Simulation summary

| Compound | Symmetry | Functional | Result |
|---|---|---|---|
| monoclinic Li2SnSiS4 | Cm, #8 | r2SCAN | effective hole mass parallel to b 0.27 mₑ; effective mass of holes at 5° to the bc-plane normal 0.69 mₑ; hole effective mass at 5° from the c axis 5.9 mₑ |
| tetragonal FeIr4CuGa2 | P4/mmm, #123 | r2SCAN | mean ε2 over 800–2500 nm (interband only, no Drude term) 20 |